Simulation summary

[r2SCAN+rVV10] hydroxylated wurtzite-phase ZnO(10-10) carrying 3.0 terminal and 3.0 bridging OH with 3.0 co-adsorbed H2O per nm², Si atom (in C4H12NSi; bonded to 2 H and N, and to O of the surface) of the adsorbed product of the step O-H* + SiH2(NEt2)2 → O-SiH2(NEt2)* + HNEt2, 0.75 nm⁻² coverage (remark: the product may have lower forms): shortest Si-H bond distance = 1.48 Å, longest Si–H bond length = 1.49 Å, bonded Si–N distance = 1.72 Å, adsorbate–surface Si–O bond length = 1.64 Å, Δz above the uppermost heavy atom of the adsorbate-free surface = 1.6 Å
[r2SCAN+rVV10] bare cubic TaN(100), distorted, Si atom (bonded to 3 H and N, and to N of the surface) of intact adsorbed SiH3(NiPr2), coverage 0.65 per nm² (remark: the thin slab distorts; the surface is metastable, as it has a lower form; at best metastable, as a reacted form is lower): shortest Si-H bond distance = 1.56 Å, longest Si–H bond length = 1.65 Å, bonded Si–N distance = 1.74 Å, adsorbate–surface Si–N bond length = 1.75 Å, Δz above the uppermost heavy atom of the adsorbate-free surface = 1.2 Å
[r2SCAN+rVV10] AlN(10-10), with one OH on each top Al and one H on each top N, Si atom (bonded to 2 H and 2 Cl, and to O of the surface) of intact adsorbed SiH2Cl2, coverage 1.08 per nm² (remark: the surface is metastable, as it has a lower form): shortest Si-H bond distance = 1.46 Å, longest Si–H bond length = 1.47 Å, shortest Si-Cl bond distance = 2.26 Å, longest Si–Cl bond length = 2.31 Å, adsorbate–surface Si–O bond length = 1.71 Å, Δz above the uppermost heavy atom of the adsorbate-free surface = 1.6 Å
[r2SCAN+rVV10] bare monoclinic HfO2(001), Si atom (in H5Si2; bonded to 3 H and Si) of reacted Si2H6 (split into H5Si2 (on Hf and O) and H (on Hf)), coverage 0.95 per nm² (remark: the surface is metastable, as it has a lower form; other products may be lower): shortest Si-H bond distance = 1.48 Å, longest Si–H bond length = 1.49 Å, bond distance R(Si–Si) = 2.34 Å, Δz above the uppermost heavy atom of the adsorbate-free surface = 2.8 Å